DFT results

Task: estimate the HSE06 result for ZnSiPAs in Cc, #9.
Answer: theoretical band gap 1.86 eV

Q: What does HSE06+D3 give for HfSe₃ in P2₁/m, #11 (+1% [100] uniaxial strain)?
A: The theoretical band gap is 1.07 eV.
Experiment gives unstrained HfSe3 (ZrSe3 type, P21/m) an optical gap of 1.02 eV (diffuse reflectance spectroscopy).

Q: What does PBEsol give for Pt₄CuZn₃ in I4/mmm, #139 (-1.5% (110) biaxial strain)?
A: The theoretical band gap is 0.00 eV.

Task: estimate the rSCAN result for TaAu₂ in Immm, #71.
Answer: theoretical band gap 0.00 eV

Q: What does HSE06 give for NpRh₂Ge₂ in I4/mmm, #139 (+0.5% (110) biaxial strain)?
A: The theoretical band gap is 0.00 eV.

Q: What does HSE06 give for TaPt₂Se₃Te₃ in Cm, #8 (pressurized to 4 GPa)?
A: The theoretical band gap is 0.00 eV.

Task: estimate the LAK result for Ga₃PAs₂ in I4̄m2, #119 (lattice fixed to that of In₃PAs₂).
Answer: theoretical band gap 0.00 eV

Q: What does AM05 give for Cs2LiCrF6 in P-3m1?
A: The theoretical band gap is 2.25 eV.

Q: What does HSE06+D3(BJ) give for C₁₂H₁₀N₂Te₂ in P1, #1 (pressurized to 4.5 GPa)?
A: The theoretical band gap is 2.05 eV.

Task: estimate the rSCAN result for KPbTa₂O₆ in Fm3̄m, #225 (+2% [110] uniaxial strain).
Answer: theoretical band gap 0.00 eV

Task: estimate the HSE06 result for FeMnCo₂Pt₈ in P3̄1m, #162 (lattice fixed to that of FeMnCo₂Ni₈).
Answer: theoretical band gap 0.00 eV

Q: What does HSE06 give for Au₇Cu in Cmmm, #65 (remark: doubtful: it relaxed to a cell whose proportions differ from the given one's by over 8%)?
A: The theoretical band gap is 0.00 eV.

Q: What does rev-vdW-DF2 give for Bi₂Te₃ in P3̄m1, #164 (+1% (0001) biaxial strain)?
A: The theoretical band gap is 0.46 eV.
In the lab, unstrained Bi2Te3 (tellurobismuthite, R-3m) shows a band gap of 0.15 eV.

Task: estimate the r2SCAN result for RbTl₂TaSe₄ in I4̄2m, #121.
Answer: theoretical band gap 2.61 eV

Q: What does HSE06 give for Y₃Sc₃In₂N₈ in P2/m, #10?
A: The theoretical band gap is 1.84 eV.

Q: What does r2SCAN give for Fe₄Ni₃ in I4/mmm, #139 (-3.6% [001] uniaxial strain, lateral dimensions fixed)?
A: The theoretical band gap is 0.00 eV.